Simulation summary

Compound & Space group & Theory & Excess enthalpy over a mechanical mixture of C2/m NbP₂ and C2/m TaP₂ [meV per atom] \\
\hline
ordered Ta₀.₂₅Nb₀.₇₅P₂ & P1, #1 & DFT-PBEsol & -0.449 \\